* Al7BN8 (Cm), Co on Al's site, an ordered alloy, on the 4b site with 4 N neighbours at a mean 1.90 Å: DD-RSH-CAM (remark: a charge may not be stable; this method missed its lab check) q_min (lowest stable charge state) -2 e
* rhombohedral lanthanum aluminate (R-3c), Au incorporated on the La sublattice (Au_La): r²SCAN with HSE06 band edges (remark: a charge may not be stable; a further charge may be stable) q_min (lowest stable charge state) -4 e
* alpha-germanium selenide (Pnma), Au incorporated on the Ge sublattice (Au_Ge): DD-RSH-CAM (remark: a charge may not be stable; a further charge may be stable; this method missed its lab check) q_min (lowest stable charge state) -3 e
* wurtzite BeO (P63mc), interstitial Ar: r²SCAN with HSE06 band edges (remark: the carriers may be the host's own; a lower state may be missing; a further charge may be stable; a charge may not be stable) q_min (lowest stable charge state) -4 e
* Al8SbAs7 (F-43m), Mg at an interstitial site (Mg_i), ordered alloy: r²SCAN with HSE06 band edges (remark: a lower state may be missing; the guest may have taken a host atom's site; a further charge may be stable) q_min (lowest stable charge state) 0.00 e
* Zn4SeS3 (P-43m), C at an interstitial site (C_i), ordered alloy: HSE06 (remark: a lower state may be missing; this method missed its lab check) q_min (lowest stable charge state) -1 e
* t-hafnium oxide, C at an interstitial site (C_i): DD-RSH-CAM (remark: a lower state may be missing; this method missed its lab check) q_min (lowest stable charge state) -2 e
* antiferroelectric lead zirconate, Fe incorporated on the Pb sublattice (Fe_Pb), at the 4g position with 4 O nearest neighbors at 2.50 Å on average: r²SCAN with HSE06 band edges (remark: a further charge may be stable; a charge may not be stable; this method missed its lab check) q_min (lowest stable charge state) -4 e